First-principles data

## Ba4TeSI2 in Imma, No. 74
DFT (r2SCAN) results
DOS within ~0.4 eV of E_F: 0.449 states/eV per atom
energy relative to the P2/m ordering: 4.424 meV per atom

## Ir2HgGa in P4/mmm, No. 123
DFT-PBEsol results
remark: doubtful
DOS within ~0.4 eV of E_F: 0.641 states/eV per atom

## Au2Sn3Pb in Pn-3m, No. 224
DFT (r2SCAN) results
remark: doubtful
DOS within ~0.4 eV of E_F: 0.545 states/eV per atom

## ordered PtS0.2Se1.6Te0.2 in P3m1, No. 156
r²SCAN+D3(BJ) results
DOS within ~0.4 eV of E_F: 0.243 states/eV per atom

## Ti4Co2AuIn4 in P2/m, No. 10
BEEF-vdW results
DOS within ~0.4 eV of E_F: 0.776 states/eV per atom

## TaW3Se8 in Pmm2, No. 25, +1.6% (010) biaxial strain
rev-vdW-DF2 results
DOS within ~0.4 eV of E_F: 0.309 states/eV per atom
energy relative to the unstrained structure: 6.850 meV per atom
average in-plane stress (tensile positive): 3.269 GPa

## Pb2W2S3Se5 in P3m1
rMGGAC results
DOS within ~0.4 eV of E_F: 0.420 states/eV per atom

## Hf3Co2Ni2Si5 in Pmm2, No. 25, at 4 GPa
DFT-PBEsol results
DOS within ~0.4 eV of E_F: 0.586 states/eV per atom

## platinum(II,IV) oxide in Pm-3n, No. 223, uniaxial [001] strain of -1.5%, laterally clamped
DFT-PBEsol results
remark: doubtful
DOS within ~0.4 eV of E_F: 0.645 states/eV per atom

## FePtSe4 in P21/c, No. 14
DFT-PBEsol results
remark: doubtful
DOS within ~0.4 eV of E_F: 0.681 states/eV per atom
VRH shear modulus G: 65.00 GPa
Young's modulus E in the Hill approximation: 167.8 GPa
Poisson's ratio (Hill): 0.291
polycrystalline longitudinal sound velocity: 4.918 km/s
aggregate shear-wave velocity V_S: 2.671 km/s

## ordered PtCoSi0.75Ge0.25 in Pm, No. 6
hybrid DFT (HSE06) results
DOS within ~0.4 eV of E_F: 0.222 states/eV per atom
spin polarisation near the Fermi level: 5.82 %
highest spin moment of any atom: 1.658 Bohr magnetons

## ordered Hf0.75Ti0.25P in P-3m1, No. 164
LAK results
DOS within ~0.4 eV of E_F: 0.299 states/eV per atom

## Sn2Cu5S7 in C2, No. 5, +2.4% (100) biaxial strain
hybrid DFT (HSE06) results
DOS within ~0.4 eV of E_F: 0.304 states/eV per atom

## MnNi2P in P4/mmm, No. 123
SOGGA11 results
DOS within ~0.4 eV of E_F: 0.755 states/eV per atom
highest spin moment of any atom: 2.738 Bohr magnetons

## Hf3Zr2CrN6 in P2/m, No. 10, -1% [100] uniaxial strain
DFT (r2SCAN) results
DOS within ~0.4 eV of E_F: 0.298 states/eV per atom
spin polarisation near the Fermi level: -3.95 %
highest spin moment of any atom: 2.440 Bohr magnetons

## ordered ZrSiTe0.5Se0.25S0.25 in Aem2, No. 39
DFT-PBEsol results
DOS within ~0.4 eV of E_F: 0.195 states/eV per atom
energy relative to the I4mm ordering: 4.597 meV per atom

## Ag5Te2Se in C2/c, -2.4% biaxial strain in the (001) plane
DFT (r2SCAN) results
remark: doubtful: the average over energy may be far from the value at the Fermi level itself, and can even change the other way
DOS within ~0.4 eV of E_F: 0.347 states/eV per atom

## MnFe14Co in Cmmm, No. 65, +1% [100] uniaxial strain
DFT-PBEsol results
DOS within ~0.4 eV of E_F: 0.987 states/eV per atom
spin polarisation near the Fermi level: 31.19 %
highest spin moment of any atom: 2.301 Bohr magnetons
energy relative to the unstrained structure: 0.676 meV per atom
longitudinal stress in uniaxial tension (+) or compression (−): 2.004 GPa

## ordered NbAl0.5Ga0.5 in Fdd2, No. 43
DFT (LDA) results
DOS within ~0.4 eV of E_F: 0.364 states/eV per atom

## Co4Au5 in I4/mmm, No. 139, spin-polarized, FM
DFT (r2SCAN) results
DOS within ~0.4 eV of E_F: 0.729 states/eV per atom
spin polarisation near the Fermi level: -66.35 %
highest spin moment of any atom: 2.102 Bohr magnetons

## Ru4Fe2NiAl7 in C2/m, No. 12
hybrid DFT (HSE06) results
DOS within ~0.4 eV of E_F: 0.220 states/eV per atom
spin polarisation near the Fermi level: -32.34 %
highest spin moment of any atom: 2.482 Bohr magnetons

## USbBi in P4/nmm, No. 129, +3.6% (001) biaxial strain
DFT (LDA) results
DOS within ~0.4 eV of E_F: 2.464 states/eV per atom
highest spin moment of any atom: 2.039 Bohr magnetons

## Ir3RuS8 in R-3, No. 148
MS0 results
DOS within ~0.4 eV of E_F: 0.596 states/eV per atom

## YRu4Si6 in I-42m
MS0 results
DOS within ~0.4 eV of E_F: 0.370 states/eV per atom